Simulation summary

With hybrid DFT (HSE06), we obtain for monoclinic ReKF₅ (space group C2/c) a calculated least direct gap of 3.28 eV.